Computed values

Calculations on LaIrP in P63/mmc with r2SCAN yield an enthalpy of formation of -1.30 eV per atom.

With PET-MAD-S 1.6 (machine-learned potential), we obtain for BeZnTe2 in Pmc21 an enthalpy of formation of -0.52 eV per atom.

Calculations on GeSi4C5 in P3m1 with r2SCAN yield an enthalpy of formation of -0.21 eV per atom.

With r2SCAN, we obtain for rhombohedral K₂H₆PbO₆ in R-3, #148 an enthalpy of formation of -1.27 eV per atom.